Simulation summary

Crystal & Space group & Functional & Remark & Result & experiment \\
\hline
Cu & - & WC & doubtful & bulk modulus 179 GPa & bulk modulus 142 GPa (fcc) \\
Mo1 S7 Sn3 Te1 & R3m, No. 160 & r²SCAN & - & density of states within about 0.4 eV of the Fermi level 0.467 states/eV per atom & - \\
Ge1 O4 Sn1 & Cmmm, No. 65 & PBEsol & - & volume 11 Å³/atom & - \\
Co4 Nb1 W1 & F$\bar{4}$3m, No. 216 & PBE & - & net magnetic moment 0.1 μB/atom & - \\